Simulation summary

[PBEsol] Al₅PAs₄ in I4̄, (100) face, 4.5 Å thin film: γ_surf = 1.0 J/m2
[PET-MAD-S 1.6 (machine-learned potential)] tetragonal lanthanum carbide in I4/mmm, (110) face, 11.0 Å thin film: γ_surf = 0.6 J/m2
[PBE] Al₂NbCs₃C₃ in P6̄2m, (101̄0) face, 5.4 Å thin film: γ_surf = 0.4 J/m2
[MACE-MPA-0 (machine-learned potential)] In₃Ni₂ in P3̄m1, (0001) face, 10.5 Å thin film: γ_surf = 0.9 J/m2
[EAM (force field)] Fe3Co in Immm, (010) surface, 5.9 Å film: γ_surf = 1.6 J/m2
[SevenNet-l3i5 (machine-learned potential)] Zn₂EuPAs in P3m1, (112̄0) face, 4.1 Å thin film: γ_surf = 0.6 J/m2
[RPBE] Ni₂SiGe in Pmc2₁, (010) face, 11.5 Å thin film (remark: doubtful: it includes the strain energy of another functional's geometry): γ_surf = 1.7 J/m2
[r2SCAN] ZrSiSe in P4/nmm, (100) surface, 3.6 Å film: γ_surf = 1.0 J/m2
[PET-OMAD-S (machine-learned potential)] MoSiC₂ in R3m, (112̄0) face, 9.3 Å thin film: γ_surf = 2.1 J/m2
[PBEsol] Sn₂CdNi in P3̄m1, (101̄0) face, 7.3 Å thin film: γ_surf = 0.9 J/m2
[MACE-MPA-0 (machine-learned potential)] InMg in P4/mmm, (110) face, 11.6 Å thin film: γ_surf = 0.5 J/m2
[PBEsol] Al₃InN₄ in Cm, (010) face, 8.0 Å thin film: γ_surf = 2.0 J/m2
[PET-OMAD-S (machine-learned potential)] Al₂RuN₃ in Pmmn, (010) face, 6.2 Å thin film: γ_surf = 1.2 J/m2
[PBEsol] Ba2ZnMoO6 in Fm-3m, (110) surface, 8.7 Å film (remark: doubtful: it includes the strain energy of another functional's geometry): γ_surf = 1.0 J/m2
[CHGNet 0.3.0 (machine-learned potential)] ThCl₄ (thorium chloride) in I4₁/amd, (110) face, 11.9 Å thin film: γ_surf = 0.2 J/m2
[PET-OMAD-S (machine-learned potential)] SnGeSeTe in R3m, (11-20) surface, 6.3 Å film: γ_surf = 0.5 J/m2